| formula | case | theory | remark | q (stable for all EF in the 4H-SiC gap) [e] |
|---|---|---|---|---|
| Ge substituting for Si close to the interface of SiO2 with the polar 4H-SiC surfaces | within the 4H-SiC layer, 1.4 Å from its C-polar (000-1) face adjoining SiO2 at interface 2, site bonded to 4 C | r2SCAN | one site in one model; shallow levels aren't counted | 0.00 |